First-principles data

At the HSE06+SOC level, Al0.0625Ga0.9375As/Ge on GaAs(110) (remark: this method failed a lab check: barrier for electrons) shows an E_c(second layer) - E_c(first layer) of -0.0378 eV.
At the r²SCAN+rVV10 with HSE06 band edges level, a film of GaAs(110) on LaP(100) shows an E_v(film) - E_v(substrate) of -0.355 eV and an E_c(film) - E_c(substrate) of 0.876 eV.
At the r²SCAN+rVV10 level, ZrS2(0001)/SiC(111)B [F-43m] shows a work of separation W_sep of 0.860 J/m^2, a closest atomic contact across the interface of 2.19 Å and an interface dipole Δ of 0.478 eV.
According to r²SCAN+rVV10, Pt(111)/tetragonal GeO2(110), coincidence cell 3 (remark: this method failed a lab check: work of separation) has a work of separation W_sep of 1.13 J/m^2.